With r²SCAN+D3(BJ), we obtain for Ba2MgSbO6 [Fm-3m] a volume of 14 Å³/atom.
Calculations on CaAuInGa [C2/m] (at 3 GPa) with HSE12 yield a volume of 21 Å³/atom.
Calculations on La<sub>2</sub>Pt<sub>4</sub>ZnAg<sub>3</sub> [C222] (+2% biaxial strain parallel to (100)) with PBEsol yield a volume of 20 Å³/atom.
Calculations on CdSrICl<sub>3</sub> [R3m] with PET-OMat-S (machine-learned potential) (remark: doubtful: it relaxed to a cell whose proportions differ from the given one's by over 8%) yield a volume of 36 Å³/atom.
With r²SCAN+D4, we obtain for LaLuCu<sub>2</sub>O<sub>2</sub>Se<sub>2</sub> [P4mm] (uniaxial strain ε = -0.8% along [100]) a volume of 17 Å³/atom.
Calculations on Na<sub>2</sub>CdSnCl<sub>6</sub> [R3] with r²SCAN+SOC yield a volume of 26 Å³/atom.
Calculations on ZrV3CN3 [Amm2] with PBEsol yield a volume of 9 Å³/atom.
Calculations on BaPdNiAl [R3m] with BEEF-vdW yield a volume of 23 Å³/atom.